{"compound": "4H-SiC", "space_group": "P63mc", "system": "Se on C's site, 4H polytype, hexagonal (h) C site, neutral", "method": "DFT-r2SCAN", "distance of the selenium atom from its nominal lattice position [Å]": 0.12}
{"compound": "ZB indium(III) phosphide", "system": "Se-on-P substitution, charge state +1", "method": "DFT-r2SCAN", "distance of the selenium atom from its nominal lattice position [Å]": 0.00}
{"compound": "diamond-cubic Ge", "space_group": "Fd-3m", "system": "Se on Ge's site, neutral", "method": "DFT-r2SCAN", "remark": "rough, as its electronic state depends on the k-points", "distance of the selenium atom from its nominal lattice position [Å]": 0.02}